With PBE0-D3(BJ)/SMD//B3LYP-D4, we obtain for Si-N bond scission by aqueous HCl in Si(NH2)3-N(SiH3)2 (a model cluster for Si3N4) (reactants plus 3 explicit H2O, preformed etchant complex conc. 1 M, direct non-adduct route) (remark: this method missed its lab check) a Gibbs free energy of the reactant complex relative to the separated reactants at 25 °C of -31.4 kJ/mol, a transition-state free energy relative to infinitely separated reactants at 25 °C (Si–Cl bond forms as Si–N bond breaks) of 59.9 kJ/mol and a G_rel of the product complex (25 °C, reference: infinitely separated reactants) of -36.9 kJ/mol.

Calculations on the aqueous oxidation of the Ge-Ge bond of GeH3-GeH3 (a cluster model of germanium) by peracetic acid (etchant conc. 1 M, single-step oxidation, 3 added explicit H₂O) with r²SCAN-D4/SMD//B3LYP-D4 (remark: this method missed its lab check) yield a Gibbs free energy of the reactant complex relative to the separated reactants at 25 °C of 24.5 kJ/mol, a Gibbs energy of the transition state relative to the separated reactants (2 Ge-O bonds form, Ge-Ge breaks and O-O breaks, 25 °C) of 96.2 kJ/mol and a G_rel of the product complex (25 °C, reference: infinitely separated reactants) of -324.1 kJ/mol.

With ωB97M-V/C-PCM//B3LYP-D4, we obtain for the aqueous cleavage of the Ge-H bond of GeH3-H by OH⁻ (3 further explicit waters, etchant at 1 mol/L, associative path) (remark: this method missed its lab check) a Gibbs free energy of the reactant complex relative to the separated reactants at 25 °C of 38.6 kJ/mol, a Gibbs free energy of the first intermediate (adduct) relative to the separated reactants at 25 °C of 113.3 kJ/mol, a ΔG(separated reactants → Int2) at 25 °C, with the bond cleaved and a new substituent on the central atom of 110.5 kJ/mol, a free energy of the H-transfer transition state TS3 relative to the isolated reactants at 25 °C of 104.9 kJ/mol and a G_rel of the product complex (25 °C, reference: infinitely separated reactants) of 13.6 kJ/mol.

With ωB97M-V/SMD//B3LYP-D4, we obtain for the aqueous cleavage of the Si-O bond of Si(OH)3-OAs(OH)2 (a cluster model of arsenic-doped oxide) by acid hydrolysis with H3O⁺ (3 further explicit waters, etchant at 1 mol/L, associative path) (remark: this method missed its lab check; probably too high, as the hydronium must stay beside the bond) a Gibbs free energy of the reactant complex relative to the separated reactants at 25 °C of 26.9 kJ/mol, a ΔG_TS1 referenced to the separate reactants (Si–O bond making and H transfer, T = 25 °C) of 72.5 kJ/mol, a relative Gibbs energy of the intermediate adduct (25 °C, separated reactants taken as zero) of 72.2 kJ/mol, a Gibbs free energy of TS2 (Si–O bond cleavage with H transfer) relative to the separated reactants at 25 °C of 78.0 kJ/mol and a G_rel of the product complex (25 °C, reference: infinitely separated reactants) of 33.2 kJ/mol.